Task: estimate the DFT-r2SCAN result for KYbP2O7·2H2O (space group P21/c).
Answer: K 3p electron count per atom (filled states) 6.0, normalized first moment of the occupied K 3p projected density of states about the VBM -11.11 eV, Yb 5d electron count per atom (filled states) 1.2, normalized first moment of the occupied Yb 5d projected density of states about the VBM -3.64 eV, Yb 4f electron count per atom (filled states) 13 and normalized first moment of the occupied Yb 4f projected density of states about the VBM -1.21 eV

Task: estimate the DFT-r2SCAN result for Ag2NO3Br (space group Pnma).
Answer: Ag 4d electron count per atom (filled states) 9.9, normalized first moment of the occupied Ag 4d projected density of states about the VBM -2.02 eV, N 2p electron count per atom (filled states) 1.8, normalized first moment of the occupied N 2p projected density of states about the VBM -8.91 eV, Br 4p electron count per atom (filled states) 5.5 and normalized first moment of the occupied Br 4p projected density of states about the VBM -2.83 eV

Q: What does r2SCAN+rVV10 give for C13H17ClN2O3S (space group P-1)?
A: The N 2p electron count per atom (filled states) is 3.4, the normalized first moment of the occupied N 2p projected density of states about the VBM is -6.65 eV, the S 3p electron count per atom (filled states) is 4.4, the normalized first moment of the occupied S 3p projected density of states about the VBM is -2.04 eV, the Cl 3p electron count per atom (filled states) is 5.2 and the normalized first moment of the occupied Cl 3p projected density of states about the VBM is -3.51 eV.

Task: estimate the DFT-r2SCAN result for the rhodium zinc germanide Rh4Zn3Ge (space group P4/mmm).
Answer: Ge 4p electron count per atom (filled states) 2.9 and band center ε_4p − EF of occupied Ge states -4.64 eV